Simulation summary

formula, symmetry, case, method, remark, result
Mg₄Zn₄Te₃Se₅, No. 1, -, PBEsol, -, reciprocal of the direction-averaged inverse hole effective mass 0.372 m_0; ΔH_mix relative to MgZnTe₂ (Pm) and MgZnSe₂ (Pm) 13.21 meV per atom
Fe2P-type palladium silicide, -, "Re_Si defect (site 2 of 2), 5.56% Re doping", HSE06, -, N(E) within ~0.4 eV of E_F 0.187 states/eV per atom
(010) PdTeSe surface, No. 11, 5.9 Å thick film, PBEsol, -, vacuum work function 5.00 eV
(100) tantalum diboride surface, No. 141, 9.5 Å thick film, HISS, doubtful: it includes the strain energy of another functional's geometry, surface energy 2.71 J/m^2
(001) Ti₅Se₄ surface, No. 87, 5.1 Å thick film, LDA, doubtful: it includes the strain energy of another functional's geometry, surface energy 1.53 J/m^2
Sr2SnSb2, Cmc21, -, HSE06, -, a 4.493 Å; length of lattice vector b 21.69 Å; c 7.128 Å; mass density 5.139 g/cc; mean NN distance 3.072 Å; ⟨d_NN⟩ for Sb 2.891 Å
Se₃S₅, No. 1, -, PBEsol+D3, doubtful, reciprocal of the direction-averaged inverse hole effective mass 0.295 m_0
Sn₅GeSi₂C₄, No. 1, -, r²SCAN, -, N(E) within ~0.4 eV of E_F 0.142 states/eV per atom; ΔH_mix relative to Ge₃SiC₂ (Cm) and Sn₃SiC₂ (Cm) 32.97 meV per atom
Au₃Ag₂In₃, No. 193, -, HSE06, -, calculated electronic band gap 0.00 eV
titanium sesquioxide, No. 71, "N_O defect (site 1 of 2), 1-in-27 replacement", MACE-MPA-0 (machine-learned potential), -, energy of substitution 2.12 eV
AlB₂P₂As, No. 4, "neutral V_P defect (next to 4 B), supercell of 48 atoms", BEEF-vdW, -, net spin magnetic moment per cell 1 μ_B; largest atomic spin magnetic moment 0.298 μ_B
Hf₂VTe₆, No. 12, "2D sheet, 1-layer-thick film", r2SCAN+D3(BJ), -, cleavage energy E_cl 0.34 J/m^2
A15 Mo₃Pt, No. 223, -, LDA, -, N(E) within ~0.4 eV of E_F 0.938 states/eV per atom
(100) HfVO₄ surface, No. 12, 12.1 Å thick film, PBEsol, -, magnetic moment 0.17 Bohr magnetons per atom
Zr₃ScFeCo₃, No. 15, -, r²SCAN, -, mass density 7.076 g/cc; mean NN distance 2.745 Å; a 6.371 Å; length of lattice vector b 12.74 Å; c 6.374 Å; interaxial angle β in the conventional cell 90.24 deg
CaY2In9, P4/mmm, "Mg substituting for In (site 1 of 4), 1 in 18", r²SCAN, -, energy of substitution 0.05 eV
La₂Ni₂SbP, No. 187, "Cu_Ni defect (next to 3 Sb), 1-in-8 replacement", WC, doubtful: it includes the strain energy of another functional's geometry, energy of substitution 0.26 eV
AuAl, P-6m2, "In substituting for Al, 3.7% In", HSE06, -, N(E) within ~0.4 eV of E_F 0.260 states/eV per atom
Mo₃WTe₈, No. 6, -, rVV10, -, average volume per atom 26.8 Å³/atom
chalcopyrite magnesium germanium phosphide, -, "Zr_Mg defect, 1-in-10 replacement", PBEsol, -, net spin magnetic moment per cell 2 μ_B; largest atomic spin magnetic moment 0.586 μ_B
SrCuSF, No. 129, "Se_F defect, 1-in-8 replacement", HSE06, doubtful, net spin magnetic moment per cell 0.997 μ_B; largest atomic spin magnetic moment 0.101 μ_B
Pt₄Ni₄Ga, No. 139, -, PBEsol+DMFT, -, calculated electronic band gap 0.00 eV
CdHg₂S₂Se, No. 36, "Te_S defect, 1-in-12 replacement", MACE-MPA-0 (machine-learned potential), -, energy of substitution 0.18 eV
(11-20) KCuTe surface, No. 194, 6.6 Å thick film, r²SCAN, -, surface energy 0.37 J/m^2
(001) MgCd₄O₅ surface, No. 139, 11.5 Å thick film, r²SCAN, -, electron affinity (EA) 4.27 eV
ThFe2Ge2, I4/mmm, "Si substituting for Ge, 1 in 10", r2SCAN+rVV10, -, N(E) within ~0.4 eV of E_F 0.670 states/eV per atom
TaNi₁₄Zn, No. 123, "neutral Zn_Ni defect (site 5 of 5), supercell of 32 atoms", HSE06, -, net spin magnetic moment per cell 12.97 μ_B; largest atomic spin magnetic moment 1.205 μ_B
Pt5Pd3, R-3m, "Ni substituting for Pd, 1 in 12", HISS, doubtful, net spin magnetic moment per cell 17.35 μ_B
W₂SeTe₃, No. 11, "2D sheet, 1-layer-thick film", LDA, doubtful, electron affinity (EA) 4.05 eV
(11-20) Mn₂AuC surface, No. 166, 4.3 Å thick film, r²SCAN, -, magnetic moment 1.74 Bohr magnetons per atom
B₄P₃Sb, No. 121, -, LDA, -, calculated electronic band gap 0.96 eV
BaAl₄S₇, No. 31, "Se_S defect (site 3 of 4), 1-in-14 replacement", HSE06, -, "a 15.04 Å; length of lattice vector b 6.266 Å; c 5.944 Å; doped-site bond distance d_avg, averaged over the 2 nearest neighbours 2.355 Å; change in cell volume per atom 0.879 %"